DFT results

When trigonal In2Te (P-3m1, no. 164) is calculated with r2SCAN+rVV10, the ΔHf is -0.27 eV per atom. In the lab, In2Te (phase not stated) shows a formation enthalpy of -19.1 kcal/mol (298 K). We ran DFT (r2SCAN) on cubic Sc3LiO (Pm-3m, no. 221) and found that its ΔHf is -1.15 eV per atom.